reaction HfH(cyclo[CCHCHCHCH])Cl* → HfHCl* + cyclo[CCHCHCHCH]* on Hf/N-terminated HfN(100) | harmonic transition-state theory on optB88-vdW//rev-vdW-DF2 (remark: the same calculation in rev-vdW-DF2 missed its lab check on barriers; DFT didn't follow the whole path) | log10 of the forward rate constant in s⁻¹ (200 °C): -7.7 | log10 of the forward rate constant in s⁻¹ (300 °C): -4.1 | log10 of the forward rate constant in s⁻¹ (400 °C): -1.5 | log10 of the backward rate constant in s⁻¹ (300 °C, per site at unit coverages): 7.6
sinoite (Si2N2O), B–O defect pair (B_{Si}–O_{N}), charge -1, spin 1/2, about C1 symmetry, nucleus: B with 1 O at 1.44 Å, 2 N at 1.54 Å and 1 Si at 2.27 Å, part of the defect and with the most spin | HSE06 hybrid DFT (remark: this charge is never the stable one) | quadrupole coupling eQVzz/h of ¹¹B: -0.27 MHz | field-gradient asymmetry η: 0.66 | net spin on the atom (in its Voronoi cell): 0.498 electrons | net s spin on the atom (in its PAW sphere): 0.035 electrons | net p spin on the atom (in its PAW sphere): 0.236 electrons
Ir(CH2CHCH) adsorbed on Si-terminated IrSi(011) (axes b < a < c) precovered with 2.5 Cl per nm², 1.57 nm² cell | rev-vdW-DF2 | longest C-C bond length within the adsorbate: 1.46 Å
the second intermediate in the aqueous cleavage of the Si-Si bond of SiH2(NH2)-SiH3 (a cluster model of silicon-rich nitride) by HF, 3 further explicit waters, etchant at 1 mol/L, associative path; at this point: adduct | ωB97M-V/SMD//B3LYP-D4 | Si-Si Wiberg bond order (bond to the leaving group): 0.84 | intrinsic atomic orbital charge on the central Si: 0.97 e | intrinsic atomic orbital charge on the leaving Si: 0.22 e
gaseous HfCl(NH3), name: amminechlorohafnium | binary-encounter-Bethe (BEB) theory on G0W0 levels//ωB97X-D3(BJ) (remark: not checked against measurements) | total electron-impact ionization cross section at 8 eV: 1.82 Å² | total electron-impact ionization cross section at 10 eV: 3.37 Å² | total electron-impact ionization cross section at 12 eV: 4.84 Å² | total electron-impact ionization cross section at 15 eV: 7.12 Å² | total electron-impact ionization cross section at 20 eV: 9.90 Å² | total electron-impact ionization cross section at 30 eV: 13.0 Å²
amorphous Zn2SiO4 with one added Ag atom, -1 charge state, Fermi level at the middle of the gap, averaged over supercells using the most stable site in each | HSE06 on r²SCAN geometries (remark: not checked against measurements; a learned potential made the glass) | solution energy (against a free Ag atom): 1.02 eV
GaH2(C2H5) + BH3 → GaH3 + BH2CH2CH3 (gas-phase ligand exchange) | PW6B95-D3(BJ)//ωB97X-D3(BJ) (remark: not checked against measurements) | reaction enthalpy at 298 K: -29.9 kJ/mol
α-cristobalite SiO2(101) with 4.9 Q³ silanols/nm², Si atom (in C6H18SbSi2Zn; bonded to 3 C and Sb; one of 2 alike) of the adsorbed product of the step O-ZnCl* + Sb(SiMe3)3 → O-Zn(Sb(SiMe3)2)* + SiMe3Cl (earlier: ZnCl2 binds at O-H and loses Cl as HCl), adsorbate coverage of 0.61 per nm² | r²SCAN ΔSCF on r²SCAN+rVV10 geometries (remark: its lab check passed, but had no case like this; the product may have lower forms; less sure, as electrons probably drifted into a level that the hole pulls down) | core-level Si 2p3/2 binding energy (from the vacuum level of the adsorbate-free surface, calibrated to one measured line): 105.44 eV | core-level Si 2p3/2 binding-energy shift (relative to the substrate's own line): -3.20 eV | final-state (screening) part of the Si 2p3/2 shift (relative to the substrate's own line): -1.10 eV
ZnO with 4.17% of anion sites occupied by S, in the layered hexagonal form held flat, fully relaxed Zn48O46S2 supercell | DFT (PBEsol) (remark: not checked against measurements) | energy relative to the wurtzite phase: 140.4 meV per formula unit
Mo3Si(110) surface reaction Si3H8* → SiH3SiH2SiH2* + H* (Si-terminated slab, 8.9 at./nm² of preadsorbed Si), surface cell area 1.35 nm² | rev-vdW-DF2 (remark: not checked against measurements) | reaction energy (each species adsorbed separately): -0.92 eV
MgAl2O4 spinel (Fd-3m), W on Mg's site | DD-RSH-CAM | zero phonon line (hole capture at charge +1): 5.76 eV | relaxation energy (hole capture at charge +1): 1.85 eV | mean phonon energy (hole capture at charge +1): 67 meV | lower bound on the Huang Rhys factor (hole capture at charge +1): 27.5 | classical barrier to nonradiative capture (hole capture at charge +1): 2.07 eV | emission peak if radiative (hole capture at charge +1): 3.91 eV
thermal ALD of CuAl2 on Al-terminated θ-CuAl2(001) from Cu(hfac)(vtms), then AlCl3, then H2, doses: 10 Pa for 2 s then 100 Pa for 10 s then 100 Pa for 10 s, with 5 s purges, hfac: hexafluoroacetylacetonate, vtms: vinyltrimethylsilane, SiC5H12 | a mean-field microkinetic model on optB88-vdW//rev-vdW-DF2 (worse than guessing on published processes) (remark: this model missed its lab check; the model has no sink for the precursor's carbon, so any that stays limits growth; saturation is unsure, as dense layers rebuild the surface; no growth of CuAl2, with solid Al2O3 favoured; that may be false, as this functional puts deposition too far uphill) | net Al growth per cycle (200 °C): 0.00 atoms/nm² | net Cu growth per cycle (200 °C): 0.00 atoms/nm²
intermediate in the aqueous oxidation of the Si-Si bond of SiF3-Si(SiH3)(GeH3)2 (a cluster model of SiGe) by H2O2, 3 further explicit waters, etchant at 1 mol/L, multistep oxidation; at this point: adduct | ωB97M-V/SMD//B3LYP-D4 | Si-Si Wiberg bond order (bond to the leaving group): 0.83 | intrinsic atomic orbital charge on the central Si: 1.68 e | intrinsic atomic orbital charge on the leaving Si: -0.19 e | Si-O Wiberg bond order (new bond): 0.52
GaN, Ca–Mn defect pair (Ca_{Ga}–Mn_{Ga}), M_tot = 2 μ_B at q = +1, M_tot = 3 μ_B at q = 0 | DD-r²SCAN | mass-weighted displacement ΔQ between the charge states (+1/0): 1.40 amu^½ Å | largest displacement of an atom between the charge states (+1/0): 0.13 Å
outward O diffusion at the mixed Mo/Si-terminated (110) surface of tetragonal MoSi2, most weakly bound atom of a 5.6 atoms/nm² O adlayer (3 per cell), the rest remaining adsorbed, from its most stable site at a depth of 2.15–4.3 Å to its most stable subsurface site within 2.15 Å of the surface | BEEF-vdW on rescaled rev-vdW-DF2 geometries (remark: not checked against measurements) | overall barrier (without zero-point energy): 0.79 eV
cubic SrTiO3 (Pm-3m) with Ta on 6.25% of the Ti sites (1.0×10²¹ cm⁻³), periodic array of neutral dopants, at the undoped r2SCAN lattice, no spin-orbit coupling | LAK on r²SCAN geometries (remark: not checked against measurements; forms that distort the whole host were lower) | band velocity relative to the undoped band's (corrected for the array's band folding, at the Fermi surface): 1.01 | spectral weight kept by the unfolded band (at the Fermi surface): 99 % | share of the band on Ta (at the Fermi surface): 2.6 % | share of the band on the replaced atom before doping (at the Fermi surface): 6.1 %